Calculated properties

1. La12Ru36Si23C (No. 187): PBEsol mean atomic volume 16.2 A^3/atom
2. Sr2ZnO2Se (R3m): r2SCAN heat of formation -2.26 eV per atom